Simulation summary

DD-PBE0 on HSE06 geometries run on hexagonal BN, nitrogen antisite on the boron site next to boron-site magnesium, at the measured lattice, charge +2, spin 1/2, about C1 symmetry, nucleus: B with 3 N at 1.43 to 1.44 Å, 1.43 Å from the atom with the most spin finished: ¹¹B Fermi contact term A_iso = -19.8 MHz, A_dip(¹¹B) (A∥ = A_iso + 2A_dip) = 4.06 MHz, ¹¹B nuclear quadrupole coupling eQV_zz/h = 3.75 MHz, Voronoi atomic spin population ρ = -0.002 electrons